compound	space group	system	functional	remark	result
MoSi2(10-11) surface reaction MoO2Cl2* → MoO2Cl* + Cl* (hexagonal crystal structure, Si-terminated slab)	-	-	harmonic transition-state theory on optB88-vdW//rev-vdW-DF2	the same calculation in rev-vdW-DF2 missed its lab check on barriers	log10 of the forward rate constant in s⁻¹ (200 °C) 10.6; log10 of the forward rate constant in s⁻¹ (300 °C) 10.9; log10 of the forward rate constant in s⁻¹ (400 °C) 11.1; log10 of the backward rate constant in s⁻¹ (300 °C, per site at unit coverages) 6.4; log10 of the reaction probability per collision from the gas (300 °C) 0.0
α-cristobalite SiO2(101) with 4.9 single silanols per nm²	-	surface O atom (bonded to Si, and to Si of the adsorbate; 0.1 Å above the adsorbate-free surface's top heavy atom) beside the adsorbed product of the step O-H* + Si2Cl6 → O-Si(SiCl3)Cl2* + HCl (SiCl3 = trichlorosilyl), coverage 0.61 per nm²	r2SCAN ΔSCF on r2SCAN+rVV10 geometries	its lab check passed, but had no case like this; the product may have lower forms	core-level O 1s binding energy (from the vacuum level of the adsorbate-free surface, calibrated to one measured line) 538.22 eV; core-level O 1s binding-energy shift (relative to the substrate's own line) 0.25 eV; initial-state part of the O 1s shift (relative to the substrate's own line) 0.47 eV; final-state (screening) part of the O 1s shift (relative to the substrate's own line) -0.22 eV
gaseous ZnCpCl	-	name: chloro(cyclopentadienyl)zinc	ωB97M-V without VV10//ωB97X-D3(BJ)	-	dipole moment 3.10 D
decomposition step of surface-bound cyclic CH2CH2CH2CH2CH2CH2CH2CH2 to cyclic CH2CH2CH2CH2CH2CH2CH2CH plus adsorbed H on Rh(211)	-	-	rev-vdW-DF2	this method missed its lab check	activation barrier from the adsorbed reactant 0.49 eV; energy of the transition state relative to the gas-phase reactant -0.47 eV
NiO bulk phase	Fm-3m	etch reaction NiO(s) + 2 CH3OH(g) → Ni(OCH3)2(g) + H2O(g)	RPBE//r2SCAN+rVV10	only r2SCAN+rVV10 has a lab check's verdict	overall reaction energy per atom removed 0.89 eV
low-density amorphous InGaZnO4 (5.53 g/cm³)	-	O atom (bonded to 1 In, 1 Ga and 1 Zn; 2.63 Å from the defect) at an O vacancy holding one H (charge +1; as H on metal; the missing O was bonded to 2 In, 1 Ga and 1 Zn; nearest metals Ga at 1.8 Å, In at 2.2 Å, In at 2.6 Å, Zn at 3.6 Å and Zn at 3.7 Å)	DFT-r2SCAN	such values missed their lab check; a learned potential made the glass; includes a lasting rearrangement of the glass	quadrupole coupling C_Q of ¹⁷O 4.81 MHz; field-gradient asymmetry η 0.31
bilayer of α-In2Se3 (fourfold side down) sliding from AbBcA BaAcB to AbBcA CbBaC stacking	-	bottom-up stacking notation, uppercase anions	rev-vdW-DF2	not checked against measurements; rough, as the gap is nearly or fully closed; a layer's own planes slip at some shifts, so it may keep its form only by symmetry; sensitive to the choice of valence shells	interlayer binding energy (in AbBcA CbBaC stacking) 16.99 meV/Å²; peak interlayer shear stress (out of AbBcA CbBaC stacking) 353 MPa
SnO2 (P42/mnm) doped on the Sn site at an atomic ratio Ta/(Ta+Sn) of 4.17% (1.1×10²¹ cm⁻³)	-	regularly spaced neutral dopants, constrained to the pristine r2SCAN cell, no SO coupling	HSE06 on r2SCAN geometries	not checked against measurements	number of free electrons per dopant 1; calculated band gap of the undoped host 2.828 eV
amorphous In-Zn-O with In:Zn = 1:3	-	Zn atom (bonded to 4 O; 2.62 Å from the defect) at interstitial H (charge +1; as a hydroxyl; nearest metals Zn at 2.3 Å, Zn at 2.4 Å, Zn at 2.5 Å, Zn at 2.6 Å and Zn at 2.7 Å)	HSE06 on r2SCAN geometries	such values missed their lab check; a learned potential made the glass	quadrupole coupling C_Q of ⁶⁷Zn 17.5 MHz
additional C atom in a-TaN	-	in one cell, at the most stable site, with nearby atoms Ta 2.11, Ta 2.16, Ta 2.16, Ta 2.19, Ta 2.27, Ta 2.31 Å away, without zero-point energy	PBEsol on rescaled r2SCAN geometries	not checked against measurements; a most stable site has a host atom moved to another place, and a lower one may have been missed; a learned potential made the glass	solution energy at the most stable site (per atom, from diamond) -0.55 eV
perovskite SrHfO3 with 1 Hf vacancy and 2 O vacancies in 8 formula units	-	lowest arrangement found, stress-free, space group P1, pseudocubic axes a ≤ b ≤ c	DFT (LDA)	not checked against measurements	lattice constant a 4.010 Å; lattice constant b 4.013 Å; lattice constant c 4.083 Å; volume per formula unit 65.68 Å³; mean bond angle at the anions that join octahedra 156.4 degrees; largest deviation of a cell angle from 90° 1.2 degrees
Ti(CH3C(CH3)O) adsorbed on Si-terminated C49-TiSi2(021) (axes a < c < b)	-	-	rev-vdW-DF2	-	shortest bond from adsorbate Ti to surface Si 2.56 Å; shortest bond from adsorbate Ti to surface Ti 2.84 Å; shortest bond from adsorbate C to surface Si 1.99 Å; C-C bond length within the adsorbate 1.52 Å; Ti-O bond length within the adsorbate 1.83 Å; C-O bond length within the adsorbate 1.45 Å